{"formula": "La2AsTe", "sg": "R-3m", "xc": "r2SCAN", "energy of formation [eV/atom]": -1.9}